Simulation summary

| Compound | Symmetry | System | measured | Functional | Remark | Conduction-band effective mass [mₑ] |
|---|---|---|---|---|---|---|
| zinc-blende BAs | - | - | - | GFN1-xTB (tight binding) | - | 0.35 |
| β-quartz SiO2 | - | -0.75% [1-100] uniaxial strain | SiO2 (amorphous): electron mass 0.5 m_e (film, tunnelling effective mass, thermally grown thin oxide, Fowler-Nordheim tunnelling) | r²SCAN | - | 0.52 |
| Mg5ZnO6 | C2/m | - | - | PBEsol | - | 0.33 |
| Zn4S3O | Cm | +1.2% biaxial strain in the (010) plane | - | PBEsol+D3 | - | 0.17 |
| HfWO5 | I4mm | - | - | r²SCAN | - | 0.48 |
| HfNiO3 | R3c, #161 | - | - | PBEsol | doubtful | 4.73 |
| ScBN2 | P3m1, #156 | - | - | PBEsol | doubtful | 0.91 |
| monoclinic GaInO3 | - | - | - | PBEsol | - | 0.21 |
| GaScYN3 | Imm2, #44 | - | - | WC | - | 0.35 |
| Zr3Si3N8 | R3, #146 | - | - | LDA | - | 0.98 |
| AlBiGa2O6 | Cm, #8 | - | - | r²SCAN | - | 0.85 |
| In2ScYN4 | Cm, #8 | +1.5% shear, axes [001] and [010] | - | PBEsol | - | 0.16 |